With rev-vdW-DF2, we obtain for O_ad on NiSi(111) (mixed Ni/Si termination) (axes b < a < c, the most weakly bound atom of an adsorbed layer of 5.2 O atoms/nm² (4 per cell), with the others left on the surface, most stable site) (remark: the layer reconstructs the surface, and other reconstructions may be lower) a height of O above the clean surface's top atoms of 0.67 Å, a distance from O to the nearest Si of 1.63 Å, a distance from O to the nearest Ni of 1.90 Å, a distance from O to the nearest other O of the layer of 2.63 Å and a Bader charge of O of -1.32 e.
With r2SCAN meta-GGA, we obtain for RuAl(100)-Ru (CsCl prototype), flat clean surface ((1×1) surface cell) a relaxation of the top interlayer spacing (negative if it contracts) of -5.6 %.